Computed values

substrate-free film of 10 cation layers cut parallel to (100) from crystalline TiO2 of the α-PbO2 structure type (Pbcn), indexed on a 4.5 × 5.5 × 4.9 Å cell, bare by one-shot HSE06 on r²SCAN+rVV10 orbitals and geometries (remark: not checked against measurements; the k-mesh can miss a band edge) => ionization energy averaged over both surfaces 8.86 eV
substrate-free ZrO2 film 6 cation layers thick, cut parallel to the (001) plane of the tetragonal P42/nmc crystal, indexed on a 3.6 × 3.6 × 5.2 Å cell, in-plane lattice relaxed, with areas as cut, bare by r²SCAN+rVV10 (remark: not checked against measurements; the film left that phase as it relaxed, and what it became depends on the search; the k-mesh can miss a band edge) => ionization energy averaged over both surfaces 8.32 eV, χ (mean of both faces) 3.90 eV, computed band-gap energy (counting any surface states) 4.42 eV